C16H15BrN2O2 in P21 / r2SCAN+rVV10 / N 2p orbital occupancy per atom: 3.3 / barycentre of the filled part of the N 2p band referenced to the valence band edge Ev: -4.10 eV / Br 4p orbital occupancy per atom: 5.0 / barycentre of the filled part of the Br 4p band referenced to the valence band edge Ev: -2.87 eV
SnSr2Cs3Br9 in P-3m1 / HSE06 / calculated minimum direct band gap: 4.24 eV / calculated band gap with SOC: 4.00 eV / calculated minimum direct band gap with spin-orbit coupling: 4.13 eV
α-AuSe in C2/m / r2SCAN+rVV10 / ε′(633 nm): 2.8 / ε2 at 633 nm: 11
Pd2BiBa3O9 in C2/c / r²SCAN / N(EF) including spin-orbit coupling: 0.28 per eV per atom
RbInPo2 in I4/mcm / r2SCAN+rVV10 / Rb 4p orbital occupancy per atom: 6.0 / barycentre of the filled part of the Rb 4p band referenced to the valence band edge Ev: -11.17 eV / In 5s orbital occupancy per atom: 1.2 / barycentre of the filled part of the In 5s band referenced to the valence band edge Ev: -4.99 eV / In 5p orbital occupancy per atom: 1.7 / barycentre of the filled part of the In 5p band referenced to the valence band edge Ev: -3.66 eV
C6H20CoN2O12 in P-1 / r2SCAN+U+rVV10 shifted to the HSE06 gap / real part of the refractive index at 589 nm with the electric field 23° off the a axis: 1.51 / principal index of refraction at λ = 589 nm with vibration direction 26° from c: 1.62 / index of refraction at 32° to the b-axis for a wavelength of 589 nm: 1.69
CaLa2YFe in P4/mmm / r²SCAN / ΔHf: 0.17 eV per atom
Bi3InS6 in P21/m / r²SCAN / r2SCAN gap without SOC: 1.04 eV